DFT results

Calculations on Si diffusion along the coincidence interface of Rh(111) with bcc Ta(110) (commensurate 6:5 supercell, rotated 19.5°, with Ta strained -0.4%/-2.4%) with RPBE (remark: the same calculation in r2SCAN missed its lab check; an idealized interface; metastable, as the host can rebuild around the defect) yield an energy difference between the substitutional Si–vacancy pair on Rh sites and the most stable state of Si there of 1.03 eV.